Simulation summary

Within r2SCAN meta-GGA, cadmium gallate (space group P$\bar{4}$2m, No. 111) ((001)-plane biaxial strain: -1.2%) is found to have a lattice parameter a of 4.284 angstrom, a length of lattice vector c of 5.289 angstrom, a crystallographic density D$_x$ of 5.403 g/cc, an average nearest-neighbor distance of 1.897 angstrom, a shortest O–X distance (X in the first shell) of 1.848 angstrom and a maximum first-shell bond length around oxygen of 1.848 angstrom. As measured, unstrained CdGa2O4 (spinel, Fd-3m) has a density of 6.62 g/cm³ (X-ray density).
Within r2SCAN meta-GGA, LiPd$_2$Sn (space group Fm$\bar{3}$m, No. 225) is found to have a lattice parameter a of 6.294 angstrom, a crystallographic density D$_x$ of 9.016 g/cc and an average nearest-neighbor distance of 2.726 angstrom. In experiments on LiPd2Sn (Fm-3m), a = 6.26 Å (cubic, X-ray diffraction).
Within r2SCAN meta-GGA, In$_4$NP$_3$ (space group Pmm2, No. 25) is found to have a lattice parameter a of 4.011 angstrom, a length of lattice vector b of 8.091 angstrom, a length of lattice vector c of 5.625 angstrom, a crystallographic density D$_x$ of 5.150 g/cc and an average nearest-neighbor distance of 2.368 angstrom.
Within r2SCAN+rVV10, Hf$_2$S$_3$Te (space group P3m1, No. 156) is found to have a lattice parameter a of 3.705 angstrom, a length of lattice vector c of 12.29 angstrom, a crystallographic density D$_x$ of 6.601 g/cc and an average nearest-neighbor distance of 2.598 angstrom.
Within HSE06 hybrid DFT, Zn$_5$S$_3$Te$_2$ (space group C2, No. 5) ([010] axis strained uniaxially by -3%) is found to have a lattice parameter a of 12.88 angstrom, a length of lattice vector b of 5.539 angstrom, a length of lattice vector c of 9.122 angstrom, a crystallographic density D$_x$ of 4.889 g/cc, an average nearest-neighbor distance of 2.413 angstrom and a shortest Zn–X distance (X in the first shell) of 2.356 angstrom.
Within r2SCAN+D3(BJ), mercury selenide (space group Pnma, No. 62) ((100)-plane biaxial strain: -2.25%) is found to have a lattice parameter a of 8.630 angstrom, a length of lattice vector b of 4.069 angstrom, a length of lattice vector c of 6.178 angstrom, a crystallographic density D$_x$ of 8.560 g/cc, an average nearest-neighbor distance of 2.552 angstrom and a shortest Se–X distance (X in the first shell) of 2.552 angstrom. As measured, unstrained HgSe (F-43m) has a density of 8.25 g/cm³ (300 K).
Within r2SCAN meta-GGA, Mg$_2$Zn$_2$S$_3$Te (space group P3m1, No. 156) is found to have a lattice parameter a of 4.028 angstrom, a length of lattice vector c of 13.32 angstrom, a crystallographic density D$_x$ of 3.577 g/cc and an average nearest-neighbor distance of 2.433 angstrom.
Ta8Al (space group I4/mmm) was studied in r2SCAN meta-GGA, where its lattice parameter a equals 9.680 angstrom, its length of lattice vector c equals 3.426 angstrom, its crystallographic density D$_x$ equals 15.25 g/cc and its average nearest-neighbor distance equals 2.839 angstrom.